Calculated properties

crystal; case; method; remark; result
gaseous BH(OH2); name: aquahydridoboron; ωB97M-V//ωB97X-D3(BJ); a structure keeps a stray imaginary mode; "B 2p share of the orbital emptied by vertical ionization 48 %; B 2s share of the orbital emptied by vertical ionization 37 %; H 1s share of the orbital emptied by vertical ionization 8 %; share of the orbital emptied by vertical ionization that lies outside the free atoms' occupied shells 6 %; root-mean-square radius of the orbital emptied by vertical ionization 1.4 Å"
gaseous BEt2; name: diethylboron; ωB97M-V//ωB97X-D3(BJ); -; "B 2p share of the orbital emptied by vertical ionization 57 %; B 2s share of the orbital emptied by vertical ionization 14 %; H 1s share of the orbital emptied by vertical ionization 13 %; C 2p share of the orbital emptied by vertical ionization 5 %; share of the orbital emptied by vertical ionization that lies outside the free atoms' occupied shells 8 %; root-mean-square radius of the orbital emptied by vertical ionization 1.6 Å"
gaseous BH(NMe2); name: (dimethylamido)hydridoboron; ωB97M-V//ωB97X-D3(BJ); -; "B 2p share of the orbital emptied by vertical ionization 65 %; B 2s share of the orbital emptied by vertical ionization 18 %; H 1s share of the orbital emptied by vertical ionization 5 %; share of the orbital emptied by vertical ionization that lies outside the free atoms' occupied shells 6 %; root-mean-square radius of the orbital emptied by vertical ionization 1.4 Å"
gaseous BCl(NEtMe); name: chloro(ethylmethylamido)boron; ωB97M-V//ωB97X-D3(BJ); -; "B 2p share of the orbital emptied by vertical ionization 44 %; B 2s share of the orbital emptied by vertical ionization 26 %; Cl 3p share of the orbital emptied by vertical ionization 15 %; share of the orbital emptied by vertical ionization that lies outside the free atoms' occupied shells 8 %; root-mean-square radius of the orbital emptied by vertical ionization 1.6 Å"
gaseous B(CO); name: carbonylboron; ωB97M-V//ωB97X-D3(BJ); -; "B 2p share of the orbital emptied by vertical ionization 47 %; O 2p share of the orbital emptied by vertical ionization 23 %; C 2p share of the orbital emptied by vertical ionization 19 %; share of the orbital emptied by vertical ionization that lies outside the free atoms' occupied shells 12 %; root-mean-square radius of the orbital emptied by vertical ionization 1.5 Å"
gaseous B(NH3); name: ammineboron; ωB97M-V//ωB97X-D3(BJ); -; "B 2p share of the orbital emptied by vertical ionization 91 %; share of the orbital emptied by vertical ionization that lies outside the free atoms' occupied shells 6 %; root-mean-square radius of the orbital emptied by vertical ionization 1.5 Å"
gaseous BH2(AsH3); name: (arsine)dihydridoboron; ωB97M-V//ωB97X-D3(BJ); -; "B 2p share of the orbital emptied by vertical ionization 70 %; H 1s share of the orbital emptied by vertical ionization 16 %; As 4p share of the orbital emptied by vertical ionization 5 %; share of the orbital emptied by vertical ionization that lies outside the free atoms' occupied shells 9 %; root-mean-square radius of the orbital emptied by vertical ionization 1.7 Å"
gaseous BMe2(AsH3); name: (arsine)dimethylboron; ωB97M-V//ωB97X-D3(BJ); -; "B 2p share of the orbital emptied by vertical ionization 48 %; H 1s share of the orbital emptied by vertical ionization 30 %; As 4p share of the orbital emptied by vertical ionization 9 %; share of the orbital emptied by vertical ionization that lies outside the free atoms' occupied shells 10 %; root-mean-square radius of the orbital emptied by vertical ionization 2.0 Å"
gaseous BClI; name: chloroiodoboron; ωB97M-V//ωB97X-D3(BJ); -; "B 2p share of the orbital emptied by vertical ionization 33 %; B 2s share of the orbital emptied by vertical ionization 24 %; I 5p share of the orbital emptied by vertical ionization 21 %; Cl 3p share of the orbital emptied by vertical ionization 13 %; share of the orbital emptied by vertical ionization that lies outside the free atoms' occupied shells 9 %; root-mean-square radius of the orbital emptied by vertical ionization 1.8 Å"
gaseous B(NMe2)2; name: bis(dimethylamido)boron; ωB97M-V//ωB97X-D3(BJ); -; "B 2p share of the orbital emptied by vertical ionization 47 %; B 2s share of the orbital emptied by vertical ionization 21 %; N 2p share of the orbital emptied by vertical ionization 14 %; C 2p share of the orbital emptied by vertical ionization 6 %; share of the orbital emptied by vertical ionization that lies outside the free atoms' occupied shells 5 %; root-mean-square radius of the orbital emptied by vertical ionization 1.6 Å"
gaseous BH(AsH3); name: (arsine)hydridoboron; ωB97M-V//ωB97X-D3(BJ); "a ground state's spin is unsure; a species has a lower, rearranged form"; "B 2p share of the orbital emptied by vertical ionization 71 %; H 1s share of the orbital emptied by vertical ionization 15 %; As 4p share of the orbital emptied by vertical ionization 4 %; share of the orbital emptied by vertical ionization that lies outside the free atoms' occupied shells 9 %; root-mean-square radius of the orbital emptied by vertical ionization 1.7 Å"